First-principles data

At the transition-state theory on r²SCAN+rVV10 level, 1-hexyne adsorbed on amorphous SiO2 with 4.1 OH/nm² (1.45 nm² cell, gas at 10 Pa) (remark: not checked against measurements; one patch of a glass that a learned potential made; the slab has a lower form) shows a log10 θeq of the intact molecule at 250 °C, neglecting reactions of -4.7. According to rev-vdW-DF2//r²SCAN+rVV10, Sn(NMe2)4 adsorbed on amorphous InGaZnO4 with 6.9 OH per nm² (coverage 0.86 per nm², intact) (remark: not checked against measurements; one small patch, and a learned potential made the glass; the surface is metastable, as it has a lower form; at best metastable, as a reacted form is lower in r2SCAN+rVV10) has an adsorbate binding energy Eb (more negative = stronger binding) of -1.99 eV.